Simulation summary

With LDA, we obtain for Ca substituting for Mg (4-fold site) in Mg3Nb6O11 (P-3m1) (1 in 6) (remark: doubtful: it includes the strain energy of another functional's geometry) an energy of substitution of -0.5 eV. With GGA-PBEsol, we obtain for the Ba$_3$Ag$_2$Zn$_4$ (0 0 1) surface (C2/m) (8.9 Å thick) a DOS near E$_F$ (about ±0.2 eV) of 0.668 states/eV per atom.